At the r2SCAN meta-GGA level, tetragonal Ca5Ni2N6 (I4/mmm) shows a ΔHf of -0.7 eV atom⁻¹.
At the r²SCAN+U level, triclinic CoNbF6 (P-1) shows a ΔHf of -2.9 eV atom⁻¹.
At the r2SCAN meta-GGA level, NaPt2RhO6 (R3) shows a ΔHf of -0.9 eV atom⁻¹.
According to r²SCAN+rVV10, Rb2Li4O3 (C2/m) has a ΔHf of -1.6 eV atom⁻¹.
According to r2SCAN meta-GGA, RbNa2ScF6 (R3c) has a ΔHf of -3.5 eV atom⁻¹.
According to r2SCAN meta-GGA, cubic NaBaGdWO6 (F-43m) has a ΔHf of -2.9 eV atom⁻¹.
At the DFT (PBE) level, Re3S2I2Br3 (I4) shows a ΔHf of -0.5 eV atom⁻¹.
At the HSE06 hybrid DFT level, KFeF4 (Cmcm) shows a ΔHf of -2.8 eV atom⁻¹.
At the DFT (PBE) level, monoclinic Tb4Nb2O11 (P2) shows a ΔHf of -3.2 eV atom⁻¹.
At the DFT (PBE) level, rhombohedral MnFeVTe3 (R3m) shows a ΔHf of 0.0 eV atom⁻¹.
At the r²SCAN+D3 level, trigonal magnesium hydroxide (P31m) shows a ΔHf of -1.8 eV atom⁻¹. Experimentally, Mg(OH)2 (P-3m1) has a formation enthalpy of -924.66 kJ/mol, or -1.9167 eV/atom (298 K).
According to r2SCAN meta-GGA, tetragonal LaMnSiH (P4/nmm) has a ΔHf of -0.7 eV atom⁻¹.
At the r²SCAN+U level, monoclinic FeSi2O5(OH) (C2) shows a ΔHf of -2.4 eV atom⁻¹.
At the r²SCAN+rVV10 level, Ag2SnTe3 (Cc) shows a ΔHf of -0.1 eV atom⁻¹.
According to r²SCAN+D3, tetragonal calcium selenogallate (I-4) has a ΔHf of -1.1 eV atom⁻¹.
According to r²SCAN+U, monoclinic HeMn2F6 (C2) has a ΔHf of -2.4 eV atom⁻¹.
According to DFT (PBE), orthorhombic KSb(BF4)F3 (Pmn21) has a ΔHf of -2.7 eV atom⁻¹.
According to r2SCAN meta-GGA, hexagonal ThV2O7 (P63/mmc) has a ΔHf of -3.0 eV atom⁻¹.
According to DFT (PBE), W2Ru5SnB2 (P4/mbm) has a ΔHf of -0.1 eV atom⁻¹.
According to r2SCAN meta-GGA, orthorhombic BiTi8O7 (Cmmm) has a ΔHf of -2.5 eV atom⁻¹.
According to r2SCAN meta-GGA, trigonal Li3Zn2ScS5 (P3m1) has a ΔHf of -1.4 eV atom⁻¹.
According to DFT (PBEsol), hexagonal LaIr3B2 (P6/mmm) has a ΔHf of -0.7 eV atom⁻¹.
According to r2SCAN meta-GGA, monoclinic Li2AgLuCl6 (C2) has a ΔHf of -2.0 eV atom⁻¹.
At the r²SCAN+U level, tetragonal Be4CrO5 (P42/mmc) shows a ΔHf of -2.8 eV atom⁻¹.